Calculated properties

We ran transition-state theory on RPBE//r²SCAN+rVV10 on the etch step (*N)2(*NH)SiF + HF(g) → (*N)(*NH)SiF2 + *NH (HF breaking the Si-N back bond (to *N)) on β-Si3N4(0001) at surface densities of 6.0 F nm⁻² and 6.0 NH nm⁻² (1.50 nm² cell) (remark: r2SCAN+rVV10 missed its lab check on barriers) and found that its log10 of the reaction rate per free site in s⁻¹ from the gas phase at 1 Torr and 25 °C is -20.5, its log10 of the reaction rate per free site in s⁻¹ from the gas phase at 1 Torr and 250 °C is -10.8 and its log10 of the reaction rate per free site in s⁻¹ from the gas phase at 1 Torr and 600 °C is -5.6.

We ran DD-PBE0 on HSE06 geometries on the H_{i}–W_{Hf} complex in monoclinic HfO2 (charge 0, spin 1/2, about C1 symmetry, nucleus: Hf with 7 O at 2.04 to 2.26 Å, 3.34 Å from the atom with the most spin) (remark: hardly checked against measurements for such a metal; the isotropic part lacks core polarization) and found that its A_iso(¹⁷⁷Hf) is 9.44 MHz and its ¹⁷⁷Hf anisotropic hyperfine parameter b (A∥ = a + 2b) is -0.29 MHz.

We ran DFT-r2SCAN on Ge diffusing along the (11-22)[1-100] STGB of hcp Ru (remark: this method missed its lab check) and found that its diffusion activation energy along [1-100], including any defect formation is 3.84 eV, its diffusion activation energy along [11-2-3], including any defect formation is 3.52 eV, its activation energy in the easiest direction minus the bulk value is -0.93 eV and its lowest grain-boundary diffusion activation energy relative to bulk, including the segregation energy is -1.29 eV.

We ran r²SCAN+rVV10 on a single Nb adatom on Pt(100) and found that its closest Pt separation at the diffusion saddle point (lowest-barrier hop) is 2.28 Å, its transition-state height above the clean surface's topmost atom, for the lowest-barrier hop is 1.64 Å, its Bader charge at the transition state for the most favourable hop is 1.35 e and its absolute Hirshfeld spin moment of the adatom at the saddle point of the easiest hop is 0.00 μB.

We ran PBEsol on r²SCAN+rVV10 geometries on an anatase cell of 16 TiO2 units with 2 of its Ti sites occupied by W and 1 left vacant (lowest arrangement found, stress-free, space group C2, the ideal anatase cell's axes a ≤ b) (remark: not checked against measurements) and found that its average a-axis dynamical effective charge of titanium is 6.35 e, its average Born effective charge of Ti along the b axis is 6.35 e, its mean cc component of the Born effective charge tensor of Ti is 5.60 e, its average a-axis dynamical effective charge of tungsten is 7.82 e, its average Born effective charge of W along the b axis is 7.82 e and its mean cc component of the Born effective charge tensor of W is 6.16 e.

We ran ωB97M-V/SMD//B3LYP-D4 with 12 explicit outer waters and a learned potential's vibrations on the aqueous conversion of [La(C2H4NO2)(OH)(H2O)6]⁺ (square antiprismatic, singlet, ligand bound by 1 carboxyl O) to [La(C2H4NO2)(OH)(H2O)5]⁺ (capped trigonal prismatic, singlet, ligand bound by 1 carboxyl O) (balanced by liquid water; ligand, in any protonation state: glycinate) (remark: not checked against measurements; unsure by about 10 kJ/mol) and found that its ΔG° at 25 °C is 8.0 kJ/mol.

We ran optB86b-vdW on r²SCAN geometries on Pt solute in B2Hf [P6/mmm, hexagonal] (rich limits set by the pure elements or spontaneous vacancies, ignoring other compounds) (remark: not checked against measurements; may not be converged with the cell's size; this route is in doubt) and found that its Hf-rich equilibrium activation enthalpy of interstitial diffusion, with its most stable site as the zero of energy is 10.11 eV and its B-rich equilibrium activation enthalpy of interstitial diffusion, with its most stable site as the zero of energy is 10.05 eV.

When an O atom (bonded to 1 In and 2 Ga at 1.85 to 2.10 Å) (the higher in coupling of 2 such) in amorphous In-Ga oxide (In:Ga = 1:2) (defect-free, quenched sample 8) is calculated with DFT-r2SCAN (remark: such values missed their lab check; a learned potential made the glass), the ¹⁷O C_Q is 5.19 MHz and the EFG asymmetry parameter η is 0.39.

We ran RPBE//rev-vdW-DF2 on atomic Cl adsorbate on Si-terminated tetragonal WSi2(112) with a preadsorbed Cl density of 8.0 per nm² (1.24 nm² cell) (remark: the same calculation in rev-vdW-DF2 missed its lab check on clean surfaces; the surface itself rearranges; the layer rearranges into a lower form than its reference; the layer has a lower arrangement that the search missed; may include a further rebuilding of the surface) and found that its adsorbate binding energy (negative = attractive) is -2.26 eV.

When Al(acac)(CH3)2(a) = Al(acac)(CH3)(a) + CH3(a) on Rh(100) (acac: acetylacetonate) is calculated with harmonic transition-state theory on RPBE//rev-vdW-DF2, the log10(k_rev/s⁻¹) at 300 °C, per site at unit coverages is 3.7 and the common logarithm of the reaction probability per molecule striking the surface from the gas at 300 °C is -12.1.

We ran r²SCAN+rVV10 on rescaled PBEsol geometries on atomic hydrogen adsorbed on the (111) surface of Co [Fm-3m, cubic] (unreconstructed, with the B step (close-packed, with a triangular microfacet), on the vicinal (332) surface with terraces 11.3 Å wide, one H per 7.3 Å of step, with H in the terrace's middle, in an fcc hollow, bonded to 3 Co of the terrace) (remark: not checked against measurements) and found that its E − E(most stable terrace site) is 0.04 eV.

When an isolated In adatom at the B-type step (triangular microfacet) on Au(111) is calculated with transition-state theory on r²SCAN+rVV10 (remark: this method missed its lab check on barriers), the step-edge diffusion hop rate per path along the lower side of the step at 25 °C is 1.2e+09 s⁻¹, the step-edge diffusion hop rate per path along the lower side of the step at 100 °C is 5e+09 s⁻¹, the step-edge diffusion hop rate per path along the lower side of the step at 250 °C is 2.5e+10 s⁻¹ and the step-edge diffusion hop rate per path along the lower side of the step at 400 °C is 6.3e+10 s⁻¹.

We ran r²SCAN+rVV10 on rev-vdW-DF2 geometries on an ordered monolayer of the thiol C2H6S (R-SH → RS* + ½ H2, R = ethyl) on adsorbate-free Ir(111) surface (3.93 molecules per nm², 1 per cell) (remark: not checked against measurements; a thicker slab probably binds a little more strongly) and found that its reaction energy per molecule relative to the uncoated surface and gas-phase molecules (negative = favorable) is -1.97 eV.

We ran rev-vdW-DF2 on the band of the scissor of CH2 bonded to C and N (mixed with the antisymmetric deformation of CH3 bonded to C; antisymmetric deformation of CH3 bonded to N; 2 modes per cell) at the reacting site after the step Si-H* + Hf(NEtMe)4 → Si-Hf(NEtMe)3* + HNEtMe on H/Si(100)-(2×1) at 1 ML coverage (one H on each dimerized Si) (1.2 nm² cell) (remark: not checked against measurements; the product may have lower forms) and found that its infrared band strength per cell for out-of-plane polarisation is 1.9 km/mol.

We ran LAK on r²SCAN geometries on an O atom (bonded to 2 In and 2 Ga; to 2 In and 1 Ga without the defect; 3.81 Å from the defect) at interstitial H (charge -1; as a hydroxyl; nearest metals In at 2.4 Å, In at 2.7 Å, In at 2.7 Å, In at 3.0 Å and Ga at 3.2 Å) in a-In–Ga–Zn–O with cation ratio In:Ga:Zn = 3:1:1 (remark: such values missed their lab check; a learned potential made the glass; the structure isn't a minimum in HSE06; it may ionize in a larger cell; metals trap two of the electrons, and in HSE06 such forms are almost never as stable as charge +1) and found that its ¹⁷O C_Q is 2.33 MHz.

When Mg in place of Zn paired with a vacancy of O at the 180° domain wall on (21-30) in wurtzite ZnO (an IDB* with a kink every 2½ cells, whose step moves those kinks, charge 0, defect at (0.333, 0.667, 0) and (-0.333, 0.333, 0) of the non-polar parent's cell, one defect per 89 Å² of wall) is calculated with r²SCAN on r²SCAN+rVV10 geometries (remark: not checked against measurements), the largest overall uphill energy for the domain wall to get past the defect, easier of the two directions is 0.657 eV, the overall DW propagation barrier across the defect site (harder direction) is 0.657 eV and the ΔE‡ for motion of the undefected domain wall, same area of wall is 0.486 eV.